DFT results

GaP (F-43m), coherent twin boundary on (111), a rotation twin, under 3% compressive strain along the plane's normal, counting the work against that constant stress by HSE06 on r2SCAN geometries (remark: not checked against measurements) -> planar fault energy 26.5 mJ/m²
cubic Rh (Fm-3m, cubic), (111) lamella of four hexagonal-stacked layers, upper and lower faces combined by PBEsol on r2SCAN geometries (remark: not checked against measurements) -> planar fault energy 464 mJ/m²
(111)-plane intrinsic stacking fault in a random Ga0.75Al0.25Sb solid solution with the zinc blende structure, solute atoms not allowed to segregate by PBEsol on r2SCAN geometries (remark: the same calculation in r2SCAN missed its lab check) -> fault energy γ 37.4 mJ/m²
ZnO (P63mc), I1 stacking fault on (0001), under 3% tensile strain along the plane's normal, counting the work against that constant stress by LDA on r2SCAN geometries (remark: not checked against measurements) -> planar fault energy 20.8 mJ/m²
cubic GaN (F-43m, cubic), intrinsic SF on (111) by HSE06 on r2SCAN geometries -> planar fault energy -69.2 mJ/m²
cubic PbS (Fm-3m, cubic), coherent (111) twin boundary with cations at the boundary plane by LDA on r2SCAN geometries (remark: not checked against measurements) -> planar fault energy 192 mJ/m²
Al (Fm-3m), coherent twin boundary on (111), under 3% compressive strain along the plane's normal, counting the work against that constant stress by LDA on r2SCAN geometries (remark: not checked against measurements) -> planar fault energy 71.3 mJ/m²
cubic AlP (F-43m, cubic), three-layer twin on (111), upper and lower faces combined by PBEsol on r2SCAN geometries (remark: not checked against measurements) -> planar fault energy 6.4 mJ/m²
Ti (P63/mmc), I1 stacking fault on (0001) by RPBE on r2SCAN geometries (remark: not checked against measurements) -> planar fault energy 161 mJ/m²
cubic V (Im-3m, cubic), (112) coherent twin boundary, laterally displaced from the ideal geometry, in-plane biaxial strain ε = −2% by LDA on r2SCAN geometries (remark: not checked against measurements) -> planar fault energy 288 mJ/m²
cubic GaSb (F-43m, cubic), (111) coherent twin boundary, rotation twin, n = 10×10²⁰ cm⁻³ by DFT (r2SCAN) (remark: not checked against measurements) -> planar fault energy 16.5 mJ/m²
cubic AlSb (F-43m, cubic), intrinsic SF on (111), 2×10²⁰ h⁺/cm³ in the valence band by DFT (r2SCAN) (remark: not checked against measurements) -> planar fault energy 28.1 mJ/m²
hexagonal Ru (P63/mmc, hexagonal), (10-11) coherent twin boundary by RPBE on r2SCAN geometries (remark: not checked against measurements) -> planar fault energy 533 mJ/m²
cubic ZnS (F-43m, cubic), (110) APB, after in-plane rigid-body translation from the ideal structure, hole concentration 10×10²⁰ cm⁻³ by HSE06 on r2SCAN geometries (remark: not checked against measurements; the cell has little or no gap) -> planar fault energy 1983 mJ/m²
SiC (P63mc), stacking fault (4,1) on (0001), 4H polytype, Zhdanov numbers counted towards the Si face by LDA on r2SCAN geometries (remark: not checked against measurements) -> planar fault energy 23.1 mJ/m²
(111)-plane intrinsic stacking fault in a random Ga0.5Al0.5Sb solid solution with the zinc blende structure, solute atoms not allowed to segregate by PBEsol on r2SCAN geometries (remark: the same calculation in r2SCAN missed its lab check) -> fault energy γ 31.1 mJ/m²